CaRhCoP2 (I-4m2, tetragonal) was studied in HSE06, where its calculated Eg equals 0.0 eV. Within PET-OMat-S (machine-learned potential), Cu2HgSiS3Se (Cm, monoclinic) is found to have an average volume per atom of 20 Å³/atom.